Simulation summary

H-terminated Si(100)-(2×1) (one H per dimer atom) vs. a-SiO2 (4.1 OH/nm²), initial uptake of tricarbonyl(trimethylenemethane)ruthenium after the inhibitor (dimethylamino)trimethylsilane (100 Pa; a layer with a one-molecule gap in each cell wherever it stays), precursor at 10 Pa | transition-state theory on rev-vdW-DF2//r2SCAN+rVV10 (no better than guessing on published processes) (remark: this method missed its lab check on sticking probabilities; first steps on ideal surfaces, not a film's selectivity; one patch of a glass that a learned potential made; the reference surface relaxed to a lower form; the slab has a lower form; this approach missed its lab check on selectivity; uptake on H-terminated Si is rough; uptake on SiO2 is rough) | log10 of the uptake rate on H-terminated Si over that on SiO2 (150 °C): 2.6